DFT results

Within r2SCAN+rVV10, Be-Zr co-doped wurtzite GaN with 16.7% Be and 16.7% Zr on the cation sites (0 GPa, Ga32Be8Zr8N48 quasirandom supercell, single configuration) (remark: not checked against measurements) is found to have an electromechanical coupling kt² of 8.8 %.

Within LDA, wurtzite ZnO with Be on 41.7% of the cation sites (stress-free, one quasi-random Zn28Be20O48 cell) (remark: not checked against measurements) is found to have an electromechanical coupling kt² of 3.4 %.

Within r2SCAN+rVV10, wz-Al0.67Sc0.33N with a cation-site B concentration of 12.5% (0 GPa, Al26Sc16B6N48 quasirandom supercell, single configuration) (remark: this method missed its lab check) is found to have an electromechanical coupling kt² of 17.5 %.

P-doped wurtzite Al0.75Sc0.25N (8.33% anion substitution) (0 GPa, Al36Sc12P4N44 quasirandom supercell, single configuration) was studied in r2SCAN (remark: the same calculation in r2SCAN+rVV10 missed its lab check), where its electromechanical coupling kt² equals 12.6 %.

Mg-Si co-doped wurtzite AlN with 16.7% Mg and 16.7% Si on the cation sites ((0001) growth plane, -1% biaxial strain, disorder represented by a single quasi-random Al32Mg8Si8N48 supercell) was studied in PBEsol (remark: the same calculation in r2SCAN+rVV10 missed its lab check), where its electromechanical coupling kt² equals 5.5 %.

Within r2SCAN, wz-AlN with a cation-site Cr concentration of 4.17% (0 GPa, Al46Cr2N48 quasirandom supercell, single configuration) (remark: the same calculation in r2SCAN+rVV10 missed its lab check) is found to have an electromechanical coupling kt² of 7.6 %.

Within r2SCAN+rVV10, B-doped wurtzite AlN with B on 25% of cation sites, filling adjacent (0001) planes one after another (relaxed lattice, Al36B12N48 simulation cell) (remark: this method missed its lab check) is found to have an electromechanical coupling kt² of 5.3 %.

Within r2SCAN+rVV10, Sr-Ti co-doped wurtzite GaN with 4.17% Sr and 4.17% Ti on the cation sites (0 GPa, Ga44Sr2Ti2N48 quasirandom supercell, single configuration) (remark: not checked against measurements) is found to have an electromechanical coupling kt² of 1.9 %.

Within r2SCAN, wz-AlN with a cation-site B concentration of 12.5% (0 GPa, Al42B6N48 quasirandom supercell, single configuration) (remark: the same calculation in r2SCAN+rVV10 missed its lab check) is found to have an electromechanical coupling kt² of 4.1 %.

Li-B co-doped wurtzite ZnO with 8.33% Li and 8.33% B on the cation sites (0 GPa, Zn40Li4B4O48 quasirandom supercell, single configuration) was studied in r2SCAN (remark: not checked against measurements), where its electromechanical coupling kt² equals 10.2 %.

Within PBEsol, wz-AlN with a cation-site Gd concentration of 33.3% ((0001) growth plane, +3% biaxial strain, disorder represented by a single quasi-random Al32Gd16N48 supercell) (remark: the same calculation in r2SCAN+rVV10 missed its lab check) is found to have an electromechanical coupling kt² of 18.0 %.

Within LDA, Sr-Si co-doped wurtzite AlN with 8.33% Sr and 8.33% Si on the cation sites (0 GPa, Al40Sr4Si4N48 quasirandom supercell, single configuration) (remark: the same calculation in r2SCAN+rVV10 missed its lab check) is found to have an electromechanical coupling kt² of 5.8 %.

Within HSE06, wz-Ga0.75Sc0.25N with a cation-site Y concentration of 2.08% (0 GPa, Ga35Sc12YN48 quasirandom supercell, single configuration) (remark: not checked against measurements) is found to have an electromechanical coupling kt² of 7.5 %.

wurtzite Al0.83Sc0.17N with Gd on 4.17% of the cation sites (stress-free, one quasi-random Al38Sc8Gd2N48 cell) was studied in r2SCAN (remark: the same calculation in r2SCAN+rVV10 missed its lab check), where its electromechanical coupling kt² equals 10.9 %.

wz-GaN with a cation-site Sb concentration of 25% (0 GPa, Ga36Sb12N48 quasirandom supercell, single configuration) was studied in PBEsol (remark: not checked against measurements; the gap is narrow, which makes responses unsure; functionals disagree widely), where its electromechanical coupling kt² equals 0.4 %.

wz-Al0.75Sc0.25N with a cation-site B concentration of 8.33% ((0001) growth plane, 0% biaxial strain, disorder represented by a single quasi-random Al32Sc12B4N48 supercell) was studied in PBEsol (remark: the same calculation in r2SCAN+rVV10 missed its lab check), where its electromechanical coupling kt² equals 18.3 %.

wz-GaN with a cation-site Y concentration of 8.33% ((0001) growth plane, +2% biaxial strain, disorder represented by a single quasi-random Ga44Y4N48 supercell) was studied in PBEsol (remark: not checked against measurements), where its electromechanical coupling kt² equals 5.8 %.

wurtzite GaN with Gd on 16.7% of the cation sites ((0001) film at -2% biaxial strain, one quasi-random Ga40Gd8N48 cell) was studied in LDA (remark: not checked against measurements), where its electromechanical coupling kt² equals 1.8 %.

Be-Ge co-doped wurtzite AlN with 25% Be and 25% Ge on the cation sites (0 GPa, Al24Be12Ge12N48 quasirandom supercell, single configuration) was studied in PBEsol (remark: the same calculation in r2SCAN+rVV10 missed its lab check), where its electromechanical coupling kt² equals 2.9 %.

Within r2SCAN, wz-GaN with a cation-site B concentration of 4.17% ((0001) growth plane, -3% biaxial strain, disorder represented by a single quasi-random Ga46B2N48 supercell) (remark: not checked against measurements) is found to have an electromechanical coupling kt² of 0.2 %.

Within r2SCAN+rVV10, wurtzite AlN with In on 4.17% of the cation sites (stress-free, one quasi-random Al46In2N48 cell) (remark: this method missed its lab check) is found to have an electromechanical coupling kt² of 6.5 %.

Within r2SCAN, Zn-V co-doped wurtzite AlN with 16.7% Zn and 8.33% V on the cation sites (0 GPa, Al36Zn8V4N48 quasirandom supercell, single configuration) (remark: the same calculation in r2SCAN+rVV10 missed its lab check; the gap is narrow, which makes responses unsure) is found to have an electromechanical coupling kt² of 4.8 %.

wz-Al0.83Sc0.17N with a cation-site Gd concentration of 8.33% (0 GPa, Al36Sc8Gd4N48 quasirandom supercell, single configuration) was studied in LDA (remark: the same calculation in r2SCAN+rVV10 missed its lab check), where its electromechanical coupling kt² equals 16.5 %.

wurtzite AlN with B on 4.17% of the cation sites ((0001) film at +3% biaxial strain, one quasi-random Al46B2N48 cell) was studied in PBEsol (remark: the same calculation in r2SCAN+rVV10 missed its lab check), where its electromechanical coupling kt² equals 16.5 %.

Within PBEsol, wurtzite Zn0.67Mg0.33O:Al with 4.17% cation-site substitution and 2.08% of cation sites vacant for charge compensation (0 GPa, Zn29Mg16Al2O48 quasirandom supercell, single configuration) (remark: not checked against measurements) is found to have an electromechanical coupling kt² of 12.3 %.

Within LDA, wz-Al0.75Sc0.25N with a cation-site La concentration of 16.7% ((0001) growth plane, +2% biaxial strain, disorder represented by a single quasi-random Al28Sc12La8N48 supercell) (remark: the same calculation in r2SCAN+rVV10 missed its lab check) is found to have an electromechanical coupling kt² of 24.8 %.

Within LDA, Se-doped wurtzite Zn0.67Mg0.33O (8.33% anion substitution) (0 GPa, Zn32Mg16O44Se4 quasirandom supercell, single configuration) (remark: not checked against measurements) is found to have an electromechanical coupling kt² of 10.7 %.

Zn-Zr co-doped wurtzite AlN with 8.33% Zn and 8.33% Zr on the cation sites ((0001) growth plane, -1% biaxial strain, disorder represented by a single quasi-random Al40Zn4Zr4N48 supercell) was studied in r2SCAN (remark: the same calculation in r2SCAN+rVV10 missed its lab check), where its electromechanical coupling kt² equals 6.0 %.

Within LDA, wz-AlN with a cation-site Yb concentration of 16.7% (0 GPa, Al40Yb8N48 quasirandom supercell, single configuration) (remark: the same calculation in r2SCAN+rVV10 missed its lab check) is found to have an electromechanical coupling kt² of 12.9 %.

Within PBEsol, Ca-Sn co-doped wurtzite AlN with 8.33% Ca and 8.33% Sn on the cation sites (0 GPa, Al40Ca4Sn4N48 quasirandom supercell, single configuration) (remark: the same calculation in r2SCAN+rVV10 missed its lab check) is found to have an electromechanical coupling kt² of 8.0 %.

Within r2SCAN, Ca-Ti co-doped wurtzite GaN with 8.33% Ca and 8.33% Ti on the cation sites ((0001) growth plane, +2% biaxial strain, disorder represented by a single quasi-random Ga40Ca4Ti4N48 supercell) (remark: not checked against measurements) is found to have an electromechanical coupling kt² of 5.7 %.

Within HSE06, wurtzite GaN with Be on 16.7% of the cation sites and Ti on 16.7% of the cation sites (stress-free, one quasi-random Ga32Be8Ti8N48 cell) (remark: not checked against measurements) is found to have an electromechanical coupling kt² of 3.3 %.